{"formula": "ZnO grown in a hydrogen ambient (10^0 bar, 1300 °C, anion share 1) with Li at a doping level of 10^17 cm⁻³ and given a post-growth anneal at 950 °C", "xc": "r²SCAN", "remark": "hydrogen from H2 or its compound with the anion, whichever gives it the lower chemical potential", "EF at 300 K [eV]": 0.191, "log10 of the solubility limit in cm⁻³": 21.21, "dopant supersaturation [eV]": -1.98}